Calculated properties

1. amorphous phase of InGaZnO4 (3 K/ps quench), Ga atom (bonded to 4 O; 3.38 Å from the defect) at interstitial H (charge -1; as a hydroxyl; nearest metals Ga at 2.4 Å, Zn at 2.5 Å, Zn at 2.6 Å, In at 2.7 Å and In at 2.8 Å): HSE06 on r2SCAN geometries (remark: such values missed their lab check; a learned potential made the glass; metals trap two of the electrons, and in HSE06 such forms are almost never as stable as charge +1; includes a lasting rearrangement of the glass; the sign means little, as η is near 1) quadrupole coupling C_Q of ⁷¹Ga -19.9 MHz
2. amorphous In-Ga-Zn oxide (In:Ga:Zn = 1:3:2), Ga atom (neighbours O at 1.83, 1.83 and 1.84 Å; H at 1.68 Å; nearest metal Ga at 2.93 Å; 1.68 Å from the defect) at an O vacancy holding one H (charge -1; as H on metal; the missing O was bonded to 1 In and 2 Ga; nearest metals Ga at 1.8 Å, Ga at 2.0 Å, Ga at 2.8 Å, In at 3.0 Å and Zn at 3.3 Å): LAK on r2SCAN geometries (remark: such values missed their lab check; a learned potential made the glass; metals trap two of the electrons, and in HSE06 such forms are almost never as stable as charge +1; includes a lasting rearrangement of the glass) quadrupole coupling C_Q of ⁷¹Ga 14.6 MHz, field-gradient asymmetry η 0.66
3. amorphous In-Ga oxide (In:Ga = 1:1), Ga atom (bonded to 4 O; 2.89 Å from the defect) at an O vacancy (charge +2; the missing O was bonded to 1 In and 3 Ga; nearest metals In at 2.0 Å, Ga at 2.3 Å, Ga at 2.5 Å, Ga at 2.6 Å and Ga at 2.9 Å): LAK on r2SCAN geometries (remark: such values missed their lab check; a learned potential made the glass) quadrupole coupling C_Q of ⁷¹Ga 32.9 MHz
4. In-Ga-Zn oxide (amorphous, 2:1:1 metal atomic ratio), Ga atom (bonded to 4 O; 3.86 Å from the defect) at interstitial H (charge -1; as H on metal; nearest metals In at 1.8 Å, Zn at 2.0 Å, In at 2.8 Å, In at 2.9 Å and Ga at 2.9 Å): r²SCAN (remark: such values missed their lab check; a learned potential made the glass; usually not the lowest form at this charge) quadrupole coupling C_Q of ⁷¹Ga 11.3 MHz, field-gradient asymmetry η 0.69
5. amorphous Ga-Zn oxide (Ga:Zn = 2:1), Ga atom (bonded to 4 O; 3.16 Å from the defect) at an O vacancy holding two H (charge +2; as one H on metal and a hydroxyl; the missing O was bonded to 3 Ga; nearest metals Ga at 1.6 Å, Ga at 2.0 Å, Ga at 2.3 Å, Zn at 3.1 Å and Ga at 3.2 Å): HSE06 on r2SCAN geometries (remark: such values missed their lab check; a learned potential made the glass) quadrupole coupling C_Q of ⁷¹Ga 19.0 MHz
6. Ga2O3 with an amorphous structure, Ga atom (bonded to 4 O at 1.81 to 1.86 Å) (the higher in coupling of 2 such), defect-free, quenched sample 4: r2SCAN with semicore states (remark: such values missed their lab check; a learned potential made the glass) quadrupole coupling C_Q of ⁷¹Ga 10.8 MHz
7. amorphous In-Ga-Zn oxide (In:Ga:Zn = 1:3:6), Ga atom (bonded to 4 O at 1.86 to 1.88 Å), defect-free, quenched sample 4: r²SCAN (remark: such values missed their lab check; a learned potential made the glass) quadrupole coupling C_Q of ⁷¹Ga -8.4 MHz, field-gradient asymmetry η 0.52
8. amorphous In-Ga oxide (In:Ga = 1:2), Ga atom (neighbours O at 1.87, 1.88 and 1.92 Å; H at 1.54 Å; nearest metal In at 2.93 Å; 1.54 Å from the defect) at an O vacancy holding two H (charge 0; as two H on metals; the missing O was bonded to 1 In and 2 Ga; nearest metals Ga at 1.9 Å, In at 2.4 Å, In at 3.1 Å, Ga at 3.3 Å and Ga at 3.4 Å): LAK on r2SCAN geometries (remark: such values missed their lab check; a learned potential made the glass; includes a lasting rearrangement of the glass) quadrupole coupling C_Q of ⁷¹Ga -33.3 MHz, field-gradient asymmetry η 0.47